Calculated properties

[AM05] MgCd3Te4 (space group I-42m) (remark: doubtful: it includes the strain energy of another functional's geometry): energy of formation = -0.51 eV per atom
[PBEsol] MgScCu₂Ga₂ (space group P3̄m1): energy of formation = -0.38 eV per atom
[PBEsol] RbNaLiAs (space group R3m): energy of formation = -0.42 eV per atom
[PBEsol] Ba₂CoAgC (space group P4/mmm): energy of formation = 0.08 eV per atom
[RPA@r2SCAN] Cu₂GaBS₄ (space group I4̄): energy of formation = -0.68 eV per atom
[PBEsol] MgZrIrIn (space group F4̄3m): energy of formation = -0.50 eV per atom
[PBEsol] Mg₃CdS₄ (space group Cmmm): energy of formation = -1.24 eV per atom
[r2SCAN+rVV10] Hf₂ZrSnSe₆S₂ (space group C2): energy of formation = -1.30 eV per atom
[r2SCAN+D3(BJ)] GaAlS3 (space group R32): energy of formation = -1.02 eV per atom
[PBEsol] LuGeBi (space group Cmcm): energy of formation = -0.50 eV per atom
[PET-OMAD-S (machine-learned potential)] ZrTi₂Pd (space group P4/mmm): energy of formation = -0.30 eV per atom
[PET-OMAD-S (machine-learned potential)] TiWGe (space group P4/nmm): energy of formation = -0.10 eV per atom
[r²SCAN] TaZrB₄ (space group P6/mmm): energy of formation = -0.88 eV per atom
[PBEsol] SnSi₅N₈ (space group Pm): energy of formation = -0.89 eV per atom
[r2SCAN+rVV10] NbNi₂ (space group Immm): energy of formation = -0.22 eV per atom
[GAM] Si₃GeSn₂ (space group P3m1): energy of formation = 0.16 eV per atom
[LDA] TiMoGe (space group Pmmn) (remark: doubtful: it includes the strain energy of another functional's geometry): energy of formation = -0.49 eV per atom
[rVV10] Ag₅Al₃ (space group Cmmm) (remark: doubtful: it includes the strain energy of another functional's geometry): energy of formation = 0.00 eV per atom
[PET-OMat-S (machine-learned potential)] Sn₂V₂CGe₃ (space group Pmm2): energy of formation = 0.52 eV per atom
[r²SCAN] Ba₂HgIn (space group Fm3̄m): energy of formation = -0.56 eV per atom
[vdW-DF-cx] Sr₂Ir₃Cu (space group R3̄m): energy of formation = -0.23 eV per atom
[TPSS] Hf₃TiCN₃ (space group I4mm) (remark: doubtful: it includes the strain energy of another functional's geometry): energy of formation = -1.68 eV per atom
[PBEsol] Mg₃HfZrTiN₆ (space group C2): energy of formation = -1.48 eV per atom
[TM] Cs₂SbOCl₅ (space group I4mm): energy of formation = -1.52 eV per atom
[PET-OMAD-S (machine-learned potential)] LaAg₂ZnIn (space group Cmcm) (remark: doubtful: it relaxed to a cell whose proportions differ from the given one's by over 8%): energy of formation = -0.26 eV per atom
[MS2] Zn₃STe₂ (space group Imm2) (remark: doubtful: it includes the strain energy of another functional's geometry): energy of formation = -0.51 eV per atom
[revTPSS] PdCd₂ (space group P3̄m1) (remark: doubtful: it includes the strain energy of another functional's geometry): energy of formation = -0.17 eV per atom
[r²SCAN] Ti₃Ir₂CuGa₂Al (space group Amm2): energy of formation = -0.74 eV per atom
[MACE-MPA-0 (machine-learned potential)] NbRuIr (space group P63/mmc): energy of formation = -0.33 eV per atom
[r2SCAN-L] Mo3B4 (space group Immm): energy of formation = -0.38 eV per atom
[r2SCAN+rVV10] Zr2WS6 (space group C2/m): energy of formation = -1.39 eV per atom
[r2SCAN+D3(BJ)-ATM] CaTlO₆I (space group P312): energy of formation = -1.26 eV per atom